AgIn2Sm [P4/mbm, tetragonal] by DFT (r2SCAN) → calculated density 8.44 g/cm3, electronic density of states at the Fermi level N(E_F) 0.571 per eV per atom
Ba6Bi3O [Cmc21, orthorhombic] by r²SCAN+rVV10 → calculated density 5.37 g/cm3, decomposition energy ΔE_d (compound minus competing phases) 120 meV atom⁻¹, cohesive energy 3.78 eV per atom, electronic density of states at the Fermi level N(E_F) 0.28 per eV per atom
BaMnTe2 [Pnma, orthorhombic] by r²SCAN+rVV10 → calculated density 5.29 g/cm3, decomposition energy ΔE_d (compound minus competing phases) 28 meV atom⁻¹, cohesive energy 3.98 eV per atom
AuCu3-type Pd3Pu by DFT (r2SCAN) → calculated density 13.21 g/cm3, decomposition energy ΔE_d (compound minus competing phases) -105 meV atom⁻¹, cohesive energy 4.60 eV per atom, electronic density of states at the Fermi level N(E_F) 0.79 per eV per atom
Zr2Nb2C3 [R-3m] by DFT (r2SCAN) → calculated density 7.08 g/cm3, decomposition energy ΔE_d (compound minus competing phases) 19 meV atom⁻¹, cohesive energy 7.54 eV per atom, electronic density of states at the Fermi level N(E_F) 0.24 per eV per atom
Cu6NiZn12 [R-3, rhombohedral] by r²SCAN+rVV10 → calculated density 8.32 g/cm3, decomposition energy ΔE_d (compound minus competing phases) 36 meV atom⁻¹, cohesive energy 2.73 eV per atom, electronic density of states at the Fermi level N(E_F) 0.28 per eV per atom
Ti2VO5 [Cmcm] by r²SCAN+U → calculated density 4.05 g/cm3, decomposition energy ΔE_d (compound minus competing phases) 31 meV atom⁻¹, electronic density of states at the Fermi level N(E_F) 0.13 per eV per atom
GaRhZr4 [P4/mcc, tetragonal] by DFT (r2SCAN) → calculated density 7.38 g/cm3, decomposition energy ΔE_d (compound minus competing phases) 22 meV atom⁻¹, cohesive energy 5.71 eV per atom, electronic density of states at the Fermi level N(E_F) 1.38 per eV per atom
GeLa4P2 [Cmcm, orthorhombic] by r²SCAN+rVV10 → calculated density 5.46 g/cm3, decomposition energy ΔE_d (compound minus competing phases) 37 meV atom⁻¹, cohesive energy 5.35 eV per atom, electronic density of states at the Fermi level N(E_F) 0.54 per eV per atom
Cs3HgI5 [Pbca] by r²SCAN+rVV10 → calculated density 4.78 g/cm3, decomposition energy ΔE_d (compound minus competing phases) -2 meV atom⁻¹, cohesive energy 2.48 eV per atom
ordered KAlTe1.5S0.5 [C2, monoclinic] by r²SCAN+rVV10 → calculated density 3.48 g/cm3, decomposition energy ΔE_d (compound minus competing phases) 58 meV atom⁻¹, cohesive energy 3.52 eV per atom
In5Te6 [C2/m] by r²SCAN+rVV10 → calculated density 6.65 g/cm3, decomposition energy ΔE_d (compound minus competing phases) 26 meV atom⁻¹, cohesive energy 2.97 eV per atom, electronic density of states at the Fermi level N(E_F) 0.25 per eV per atom
Fe11Mn13O32 [P-1, triclinic] by r²SCAN+U → calculated density 4.90 g/cm3, decomposition energy ΔE_d (compound minus competing phases) 12 meV atom⁻¹
Ca2In3Ni4 [Cmce, orthorhombic] by DFT (r2SCAN) → calculated density 6.68 g/cm3, decomposition energy ΔE_d (compound minus competing phases) 83 meV atom⁻¹, cohesive energy 3.58 eV per atom, electronic density of states at the Fermi level N(E_F) 0.62 per eV per atom
BiCuTe2 [P3m1, trigonal] by DFT (r2SCAN) → calculated density 7.39 g/cm3, decomposition energy ΔE_d (compound minus competing phases) 39 meV atom⁻¹, cohesive energy 2.84 eV per atom
AsHgInSe [R3m, rhombohedral] by DFT (r2SCAN) → calculated density 6.72 g/cm3, decomposition energy ΔE_d (compound minus competing phases) 11 meV atom⁻¹, cohesive energy 2.41 eV per atom, electronic density of states at the Fermi level N(E_F) 0.00 per eV per atom